DFT results

We ran hybrid DFT (HSE06) on the germanium-oxygen pair (Ge_Al–O_N) in wurtzite aluminium nitride (charge -1, spin 1/2, about C1 symmetry, nucleus: Al with 4 N at 1.87 to 1.90 Å, 5.04 Å from the atom with the most spin) (remark: this charge is never the stable one; the isotropic part lacks core polarization) and found that its ²⁷Al isotropic hyperfine coupling constant is 16.7 MHz and its ²⁷Al anisotropic hyperfine constant b (A∥ = a + 2b) is 1.07 MHz.
When titanium substituting for boron (Ti_B) in BN (boron nitride) (F-43m, no. 216) (charge -1, spin 1, about Td symmetry, nucleus: B with 4 N at 1.53 to 1.57 Å, 5.13 Å from the atom with the most spin, mean of 12 alike) is calculated with DD-PBE0 on HSE06 geometries, the isotropic ¹¹B hyperfine coupling constant is 0.25 MHz, the b(¹¹B) (A∥ = a + 2b) is 0.15 MHz, the nuclear quadrupole coupling constant of ¹¹B is -0.26 MHz and the spin density integrated over the atom's Voronoi cell is 0.001 electrons.
When an In atom (neighbours O at 2.03, 2.12 and 2.19 Å; H at 1.78 Å; nearest metal Zn at 3.30 Å; 1.78 Å from the defect) at an O vacancy holding one H (charge +1; as H on metal; the missing O was bonded to 4 In; nearest metals In at 2.0 Å, In at 2.4 Å, In at 2.5 Å, In at 2.7 Å and Zn at 3.1 Å) in a-In-Zn-O (cation ratio In:Zn = 5:1) is calculated with r2SCAN ΔSCF (remark: not checked against measurements; a learned potential made the glass; without the cell's charged background, about 0.2 eV higher per unit of positive charge), the XPS chemical shift ΔEb of the In 3d level relative to its mean in the defect-free film is 0.44 eV.
When Ru(cymene)(tmm) adsorbed on Ru(0001) precovered with 5.0 O per nm² (1.59 nm² cell, cymene: p-cymene, tmm: trimethylenemethane) is calculated with RPBE//rev-vdW-DF2 (remark: the same calculation in rev-vdW-DF2 missed its lab check on clean surfaces), the E_ads (negative if bound) is 1.34 eV and the shift in adsorption energy vs. the clean surface (positive if weaker) is 0.30 eV.
When the iron-lithium pair (Fe_Ga–Li_Ga) in monoclinic gallium sesquioxide (charge -2, spin 5/2, on the Ga site with 6 O at a mean 2.00 Å and the Ga site with 6 O at a mean 2.00 Å, about C1 symmetry, nucleus: O with 2 Ga at 1.82 to 1.84 Å and 1 Fe at 1.99 Å, 1.99 Å from the atom with the most spin) is calculated with r2SCAN on HSE06 geometries (remark: in a test radical the isotropic part was over 25% off the all-electron value), the Fermi contact hyperfine coupling a_iso of ¹⁷O is -17.9 MHz and the uniaxial hyperfine constant b of the oxygen-17 nucleus (A∥ = a + 2b) is -1.90 MHz.
We ran r2SCAN+rVV10 on the reaction MoCl4* → MoCl3* + Cl* (further dissociation; following MoCl5 → MoCl4* + Cl*; the grafted Mo is bonded to four Ir of the surface) on bare Ir(111) facet (surface supercell of 1.02 nm²) (remark: not checked against measurements) and found that its energy of reaction is 0.15 eV.
We ran harmonic transition-state theory on RPBE//rev-vdW-DF2 on SiHCl3* → SiHCl2* + Cl* on the Si-terminated tetragonal WSi2(112) surface with 4.8 CH3/nm² preadsorbed (A = 1.24 nm²) (remark: the surface itself rearranges; the layer rearranges into a higher form than its reference, and a lower one may exist; the barrier may be too high, as the path starts above the reactants' lowest state) and found that its base-10 logarithm of the per-site reverse rate constant in s⁻¹ at 300 °C and unit coverages is 4.9.
We ran r2SCAN ΔSCF on r2SCAN+rVV10 geometries on a surface O atom (bonded to H and Hf; 0.4 Å above the adsorbate-free surface's top heavy atom) beside intact adsorbed Ti(OMe)4 on hydroxylated monoclinic HfO2(-111) surface (2.3 terminal OH/nm², 2.3 bridging OH/nm²) (adsorbed at an areal density of 0.76/nm²) (remark: its lab check passed, but had no case like this; a bond of the surface opens) and found that its O 1s core-level binding energy (CLBE, from the surface's pre-adsorption vacuum level, aligned to one measured peak) is 535.63 eV, its O 1s binding energy shift relative to the substrate peak is 0.42 eV, its initial-state contribution to the O 1s core-level shift relative to the substrate peak is -0.62 eV and its final-state component of the O 1s CLS (referenced to the substrate line) is 1.04 eV.
When the carbon interstitial (C_i) in monoclinic zirconium(IV) oxide (P21/c, no. 14) (M_tot = 1 μ_B at q = -3, M_tot = 0 μ_B at q = -4, metastable state at q = -4) is calculated with DD-r2SCAN + one-dimensional multiphonon theory with HSE06 coupling (remark: one charge is never the lowest (negative U); the same atoms are lower as another defect; the repulsion is overstated; such values missed their lab check badly, and real capture can be far faster), the direct multiphonon electron capture cross-section at room temperature, charge state -3 is 1.8e-19 cm².
We ran LAK on r2SCAN geometries on an O atom (bonded to 1 In and 2 Ga; 2.85 Å from the defect) at an O vacancy holding one H (charge -1; as H on metal; the missing O was bonded to 1 In and 2 Ga; nearest metals In at 1.9 Å, Ga at 2.0 Å, Ga at 2.8 Å, Ga at 3.5 Å and Ga at 3.6 Å) in a-In-Ga-O (cation ratio In:Ga = 1:5) (remark: such values missed their lab check; a learned potential made the glass; it may ionize in a larger cell; metals trap two of the electrons, and in HSE06 such forms are almost never as stable as charge +1) and found that its NQCC C_Q for ¹⁷O is 4.45 MHz.
We ran r2SCAN ΔSCF on r2SCAN+rVV10 geometries on an N atom (in C6H18N3Zr; bonded to 2 C and Zr, and to Si of the surface) of reacted Zr(NMe2)4 (split into C6H18FN3Zr (with F from the slab, on O and Si) and C2H6N (on Si)) on α-cristobalite SiO2(101) surface with 4.9 F atoms per nm² (adsorbed at an areal density of 0.61/nm²) (remark: not checked against measurements; other products may be lower) and found that its N 1s XPS chemical shift referenced to nitrogen bonded to 2 C and Zr in gaseous tetrakis(dimethylamido)zirconium(IV) is 2.30 eV, its N 1s initial-state CLS (vs. N bonded to 2 C and Zr in gas-phase TDMAZr) is 2.69 eV and its ΔEFS(N 1s) relative to N bonded to 2 C and Zr in gaseous Zr(NMe2)4 is -0.39 eV.
When an O atom (bonded to 2 In and 2 Zn; 3.60 Å from the defect) at an O vacancy with one H 2.1 Å away (charge -1; as H on metal; the missing O was bonded to 2 In and 2 Zn; the metals nearest to the vacant site are Zn at 1.7 Å, In at 2.0 Å, Zn at 2.3 Å, In at 2.6 Å and Zn at 2.6 Å) in amorphous In-Zn oxide (In:Zn = 1:3) is calculated with DFT (r2SCAN) (remark: not checked against measurements; a learned potential made the glass; it may ionize in a larger cell; metals trap two of the electrons, and in HSE06 such forms are almost never as stable as charge +1; without the cell's charged background, about 0.2 eV higher per unit of positive charge; with the core hole its sign may differ), the O 1s binding energy shift without final-state effects, relative to the O average in the defect-free film is 0.17 eV and the initial-state chemical shift of the O 1s XPS binding energy from the same atom's defect-free value is 0.19 eV.
When a C atom (in C4O4W; bonded to O and W, and to 3 W of the surface; one of 2 alike) of the adsorbed product of the step W(CO)5* → W(CO)4* + CO* (earlier: W(CO)6 dissociates at its bond to CO) on bare W(110) (coverage 0.88 per nm²) is calculated with r2SCAN on r2SCAN+rVV10 geometries (remark: the product may have lower forms), the net Bader charge of the carbon atom in the ground state is -0.38 e, the Bader atomic charge q(C) in the core-hole final state, hole charge counted is -0.83 e, the ΔN_Bader of the adsorbate (core-hole state minus ground state, overestimates charge transfer) is 1.06 and the highest minus lowest initial-state C 1s core-level shift (CLS) among like atoms is 0.10 eV.
When ZnO:Al with compensating cation vacancies, layered hexagonal with the layers fixed flat, cation-site fractions 12.5% Al and 6.25% vacant (unstressed, disorder represented by a single Zn39Al6O48 quasirandom cell) is calculated with HSE06 on r2SCAN+rVV10 geometries (remark: this method missed its lab check), the theoretical Eg (counting any defect levels) is 2.93 eV.
We ran r2SCAN on r2SCAN+rVV10 geometries on a surface Ru atom (bonded to 6 Al and 4 Ru, and to 2 C of the adsorbate; 0.2 Å above the adsorbate-free surface's top heavy atom; one of 2 alike) beside intact adsorbed phenol on clean (110) surface of RuAl (adsorbed at an areal density of 1.00/nm²) and found that its net Bader charge of the ruthenium atom in the ground state is -1.42 e, its Bader atomic charge q(Ru) in the core-hole final state, hole charge counted is -1.33 e and its highest minus lowest initial-state Ru 3d5/2 core-level shift (CLS) among like atoms is 0.06 eV.
When a Zn atom (bonded to 4 O; 1.91 Å from the defect) at an O vacancy (charge 0; the missing O was bonded to 1 In and 3 Zn; nearest metals Zn at 1.9 Å, In at 2.2 Å, Zn at 2.3 Å, Zn at 2.3 Å and In at 3.3 Å) in a-In-Zn-O (cation ratio In:Zn = 2:1) is calculated with LAK on r2SCAN geometries (remark: such values missed their lab check; a learned potential made the glass; includes a lasting rearrangement of the glass), the QCC C_Q for Zn-67 is 20.1 MHz.
We ran PBEsol on r2SCAN+rVV10 geometries on a slab model of the monoclinic Hf0.5Zr0.5O2 (001) surface (P21/c, free-standing, 6 cation layers) (Hf/Zr planar ordering, 2×1 surface supercell, bare, 1 Sr_Hf and 1 V_O per 53 Å² cell, dopants in the second cation layer at the face that was at the lower vacuum level before doping) (remark: not checked against measurements; includes a lasting rearrangement of the host) and found that its dissolution energy of rocksalt SrO with displaced host cations forming monoclinic HfO2 is 0.222 eV per Sr and its doping-induced change in the work function difference between faces (initially higher vacuum-level face minus initially lower) is 0.43 eV.
When CO adsorbed on Si-terminated IrSi(011) (axes b < a < c) precovered with 2.5 Cl per nm² (A = 1.57 nm²) is calculated with rev-vdW-DF2, the net QTAIM charge on the adsorbate is -0.21 e, the change in work function due to adsorption is 0.08 eV and the highest harmonic wavenumber of the adsorbate is 1847 cm⁻¹.
When the platinum-carbon pair (Pt_Si–C_i) in c-elemental silicon (M_tot = 0 μ_B at q = 0, M_tot = 1 μ_B at q = -1, metastable state at q = 0) is calculated with DFT (r2SCAN) (remark: the same atoms are lower as another defect; a lower electronic state was found; such energies were too low in their lab check), the photon energy of vertical emission on electron capture at charge 0, if radiative is 0.21 eV, the vertical photoionization energy for electron emission from charge state -1 is 0.69 eV, the vertical transition energy for radiative hole capture, initial charge state -1 is 0.09 eV and the vertical valence-band-to-defect transition energy, initial charge 0 is 0.56 eV.
When Al(iPr-amd)(C2H5) adsorbed on Al-terminated Ni2Al3(10-11) (iPr-amd: N,N'-diisopropylacetamidinate) is calculated with rev-vdW-DF2, the adsorption-induced work function change at a coverage of one adsorbate per 1.93 nm² is -0.45 eV and the highest harmonic wavenumber of the adsorbate is 3048 cm⁻¹.
We ran optB86b-vdW on r2SCAN geometries on Fe migration by the interstitial mechanism in MoSi2 (I4/mmm) (remark: not checked against measurements) and found that its migration barrier within the (001) plane is 2.54 eV and its migration energy for three-dimensional diffusion is 2.58 eV.
When an In atom (bonded to 6 O; 3.53 Å from the defect) at interstitial H (charge -1; as a hydroxyl; nearest metals Ga at 2.4 Å, Ga at 2.5 Å, In at 3.1 Å, Ga at 3.3 Å and Ga at 3.3 Å) in amorphous mixed oxide of indium, gallium and zinc in the atomic proportions 1:2:1 is calculated with HSE06 on r2SCAN geometries (remark: such values missed their lab check, which had only other elements; a learned potential made the glass; metals trap two of the electrons, and in HSE06 such forms are almost never as stable as charge +1; includes a lasting rearrangement of the glass), the ¹¹⁵In C_Q is -214 MHz.
When the reaction Si-H + NH3 → Si-NH2 + H2 of one molecule with one Si-H bond in a-Si:H with C_H = 10 at.% (simulation cell: H12Si108) (mean of representative bonds, n = 3) is calculated with r2SCAN+rVV10 (remark: barely checked against measurements; a learned potential made the glass; probably about 0.2 eV too low, to judge by coupled cluster on molecules; counts from a state in which the molecule or bond has already parted; at some sites the molecule is no longer intact at the start; at some sites it includes the molecule's move from another atom, where it may react more easily), the activation energy Ea from the lowest-energy pre-reaction state at the bond is 0.81 eV.
When an O atom (neighbours Ga at 1.99 Å (which has 5 O), Zn at 2.03 Å (4 O), Zn at 2.03 Å (4 O), In at 2.22 Å (5 O); 2.44 Å from the defect) at an O vacancy holding one H (charge +1; as H on metal; the missing O was bonded to 3 In and 1 Zn; nearest metals In at 2.0 Å, In at 2.1 Å, Zn at 2.5 Å, In at 2.6 Å and Zn at 3.2 Å) in amorphous mixed oxide of indium, gallium and zinc in the atomic proportions 2:1:3 is calculated with LAK on r2SCAN geometries (remark: such values missed their lab check; a learned potential made the glass; the sign means little, as η is near 1), the NQCC C_Q for ¹⁷O is -1.45 MHz and the quadrupolar asymmetry is 0.98.